Computed values

We ran r2SCAN+D3(BJ)-ATM on the neutral H interstitial in CsClF₆ (R3̄) (24-atom cell, chemical potentials of the pure elements) (remark: doubtful: it includes the strain energy of another functional's geometry) and found that its ΔE_f is -2.22 eV. We ran SevenNet-0 (machine-learned potential) on a (110) slab of La₃AuS₆ (P1̄) (slab thickness = 10.7 Å) (remark: doubtful: the cells may differ in a second way, such as a distortion that only some of them made, so their differences needn't come from the stated change) and found that its surface energy γ is 0.51 J/m2. When a freestanding sheet of PdBr₃ (C2/m) (3-layer) is calculated with HSE06+D3(BJ), the work function Φ is 6.18 eV. When a neutral Cu vacancy (5-fold site) in RuCu2O5 (C2/m) (32-atom cell) is calculated with r2SCAN+SOC, the D(E) averaged from about 0.4 eV below to about 0.4 eV above E_F is 0.547 states/eV per atom. When CoNiAl₃ (P3m1) is calculated with EAM (force field), the ΔH_mix relative to Co₂Al₃ (P3̄m1) and Ni₂Al₃ (P3̄m1) is 0.604 meV atom⁻¹. We ran GGA-PBEsol on a slab model of the (001) surface of Sc₂ZrN₃ (slab thickness ca. 10 Å, Miller indices {110} in the underlying cubic lattice, Al substitution at the outermost Sc positions) and found that its D(E) averaged from about 0.2 eV below to about 0.2 eV above E_F is 0.331 states/eV per atom. When Ga₆PAs₅ (Cm) is calculated with r²SCAN, the average volume per atom is 22.3 Å³/atom. When neutral interstitial La in La₃CrAlS₇ (P6₃) (24 atoms/cell) is calculated with PBEsol+DMFT, the maximum long-time d-shell magnetic moment in the paramagnetic phase is 4.552 μ_B and the max. d-shell μ_inst is 4.606 μ_B. We ran PET-OMAD-S (machine-learned potential) on Nb₃CN₂ (P6̄2m) and found that its lowest zone-center optical phonon frequency (negative if imaginary) is 217.5 cm^-1. We ran LDA on MnPd₂O₆ (P3̄1m) (remark: doubtful: it includes the strain energy of another functional's geometry) and found that its formation energy from the elements is -1.07 eV/atom. When a slab model of the (0001) surface of Mg₃YCu₃ (thickness t ≈ 9 Å (ordered-cell indices), Li substitution at the outermost Mg sites) is calculated with HSE06, the calculated E_g is 0.00 eV. We ran r²SCAN on a Se-for-P substitution (4-fold site) in SrRh₄P₃ (P4/mmm) (substitution level 1/12) and found that its D(E) averaged from about 0.4 eV below to about 0.4 eV above E_F is 0.366 states/eV per atom. When Ti5In2Sn (I4/mmm) is calculated with r²SCAN, the D(E) averaged from about 0.2 eV below to about 0.2 eV above E_F is 0.941 states/eV per atom. We ran r²SCAN on MnNi₂Al₄ (R3̄m) and found that its length of lattice vector a is 4.091 Å and its c is 19.58 Å. When Ir₄Co₅ (I4/mmm) is calculated with r²SCAN, the D(E) averaged from about 0.4 eV below to about 0.4 eV above E_F is 1.108 states/eV per atom, the spin polarization around the Fermi energy is -29.89 % and the largest atomic spin magnetic moment is 1.940 μ_B. When a (001) slab of Sr₂PtI (P2₁/m) (slab thickness = 9.0 Å) is calculated with HSE06, the work function Φ is 3.03 eV. When a (010) slab of TaW₃ (Immm) (slab thickness = 4.5 Å) is calculated with LDA, the D(E) averaged from about 0.2 eV below to about 0.2 eV above E_F is 1.162 states/eV per atom. When Ti₃Nb₃GeSi₂ (P6̄2m) is calculated with PET-MAD-S 1.6 (machine-learned potential), the B_0 is 163 GPa. When Ca₄AlGa₃As₄O₄ (Cm) is calculated with r2SCAN+D3(BJ), the directionally averaged hole effective mass (harmonic mean) is 0.247 m_e. When a Ca-for-Mg substitution (site 1 of 4) in Mg₉In₂Al (P4/mmm) (substitution level 1/36) is calculated with MACE-MPA-0 (machine-learned potential), the substitution energy E_sub is -0.14 eV. We ran r²SCAN on a Ti-for-vanadium substitution in V₆WSi (Pm3̄) (substitution level 1/24) and found that its D(E) averaged from about 0.4 eV below to about 0.4 eV above E_F is 0.907 states/eV per atom. When a neutral O interstitial in TaSn3SSe7 (Pm) (24-atom cell, from the pure elements) is calculated with SevenNet-l3i5 (machine-learned potential) (remark: doubtful: it includes the strain energy of another functional's geometry), the ΔE_f is -0.94 eV. When a neutral Pt interstitial in Y2Pt4CuGe3 (P-4m2) (30-atom cell) is calculated with HSE12, the D(E) averaged from about 0.4 eV below to about 0.4 eV above E_F is 0.296 states/eV per atom. We ran PET-OMat-S+D3(BJ) (machine-learned potential) on O3-NaCoO2 (R-3m) and found that its average volume per atom is 9.3 Å³/atom. When Cs2AgRhF6 (Fm-3m) is calculated with GGA-PBEsol, the electron effective mass m* is 0.89 m_e. When the neutral N interstitial in YTi₂Al₄ (I4/mmm) (28 atoms/cell) is calculated with r²SCAN, the largest displacement magnitude among host-lattice atoms is 0.398 Å. When a (100) slab of RuIr₄ (I4/m) (slab thickness = 15.1 Å) is calculated with r²SCAN, the surface energy γ is 3.55 J/m2. When a Cd-for-Ag substitution in IrAgCu₆ (P4/mmm) (substitution level 1/4) is calculated with r²SCAN, the length of lattice vector a is 3.711 Å, the c is 7.352 Å, the average distance from the dopant site to its 12 nearest neighbors is 2.654 Å and the lattice volume change on a per-atom basis is 0.537 %. When CaAuIn (Pnma) is calculated with WC, the calculated E_g is 0.00 eV. When a freestanding sheet of Sb₄SSeTe₄ (Cm) (1 monolayer) is calculated with r2SCAN+D3(BJ), the average nearest-neighbor distance is 2.869 Å, the thickness excluding van der Waals radii is 7.316 Å, the length of lattice vector a is 4.156 Å and the b-axis lattice constant is 7.208 Å. When a Sb-for-Se substitution in Mg₃CdSe₄ (P4̄3m) (substitution level 1/16) is calculated with HSE06, the substitution energy E_sub is 3.36 eV. When a W-for-Cu substitution in cubic copper nitride (substitution level 1/24) is calculated with r²SCAN, the length of lattice vector a is 3.811 Å, the average distance from the dopant site to its 2 nearest neighbors is 1.964 Å and the lattice volume change on a per-atom basis is 1.750 %.